Compound, Symmetry, System, Theory, Remark, Formation energy per atom [eV per atom], experiment
vanadium(II) selenide (VSe), P6₃/mmc, -, PBE, not the ground state, -0.50, -
Co2Fe2Ru2O9, P-3c1, -, PBE+U, -, -1.43, -
SrAl₂TiO₆, P4/mmm, -, LDA, doubtful: it includes the strain energy of another functional's geometry, -3.16, -
LiIn, Pm-3m, -, PBEsol, -, -0.31, -
YAlP₂, P3m1, -, PET-OMat-S (machine-learned potential), -, -0.74, -
InVN₂Cl₂, Cm, -, PBE+rVV10L, doubtful: it includes the strain energy of another functional's geometry, -0.61, -
TaP₂SbO₁₀, P4mm, -, PBEsol, -, -1.57, -
CuAlMo2Se8, P2, -, r2SCAN, -, -0.34, -
Hf₃P₄, I4̄3d, -, PET-OMat-S (machine-learned potential), -, -1.00, -
titanium monophosphide (TiP), P6₃/mmc, -, MACE-MPA-0 (machine-learned potential), -, -1.13, formation enthalpy -282.8 kJ/mol (298 K)
SnSSe, -, isolated sheet, r2SCAN, -, -0.46, -
Mo3WSe8, Imm2, -, MACE-MPA-0 (machine-learned potential), doubtful: it includes the strain energy of another functional's geometry, -0.64, -
ordered GeSe₀.₅S₀.₅, P4/mmm, -, PET-OMat-S (machine-learned potential), -, -0.19, -
HfZr₂SnO₈, P4̄m2, -, MACE-MPA-0 (machine-learned potential), -, -3.08, -
Cd₂GeSiO₆, R3, -, LDA, doubtful: it includes the strain energy of another functional's geometry, -2.08, -
cotunnite-type calcium dihydride, Pnma, -, r2SCAN, -, -0.67, formation enthalpy -192.5 kJ/mol (combustion or solution calorimetry)
WCrO6, P4/mmm, -, r2SCAN, doubtful: it includes the strain energy of another functional's geometry, -1.67, -
HfTaReZn, F4̄3m, -, MACE-MPA-0 (machine-learned potential), -, -0.17, -
SnSi₂, I4/mmm, -, PBE, -, 0.39, -
CsRb₃F₂Br₂, I4/mmm, -, SevenNet-0 (machine-learned potential), -, -2.13, -
ordered Sn₀.₇₅Si₀.₂₅C, P4̄3m, -, LDA, -, 0.58, -
Ta₂O₃Se, P3m1, -, optB88-vdW, -, -2.01, -
SnHfGe₂, R3m, -, PBEsol, -, 0.29, -
InGaSe₂Te, P3m1, -, LDA, -, -0.36, -
K₄PCl, P6̄m2, -, PBEsol, -, -0.73, -
WSSe, -, isolated sheet, PET-OMat-S (machine-learned potential), -, -0.69, -
ordered Zr₁.₅Hf₁.₅N₄, Imm2, -, LDA, doubtful: it includes the strain energy of another functional's geometry, -1.91, -
Ga₃As₂Sb, Cm, -, r2SCAN, -, -0.36, -
KNaGeF₆, F4̄3m, -, PBE, -, -2.70, -
W₃MoGeSi₇, Pm, -, PET-OMat-S (machine-learned potential), -, -0.31, -
Hf₃SiO₈, Immm, -, RPBE, doubtful: it includes the strain energy of another functional's geometry, -2.96, -
WV₃Se₇Te, P3m1, -, r2SCAN+rVV10, doubtful: it includes the strain energy of another functional's geometry, -0.70, -